Calculated properties

According to r2SCAN + SOC, AgBiGe2Se6 [C2/c] has a valence-band spin-splitting energy of 0.00 meV, a spin-splitting coefficient αVB of 0.00 eV Å, a conduction band spin-splitting energy of 0.00 meV and a spin-splitting parameter α of the conduction band of 0.00 eV Å. At the r2SCAN + SOC level, GaRhO3 [R-3] shows a valence-band spin-splitting energy of 0.00 meV, a spin-splitting coefficient αVB of 0.00 eV Å, a conduction band spin-splitting energy of 0.00 meV and a spin-splitting parameter α of the conduction band of 0.00 eV Å.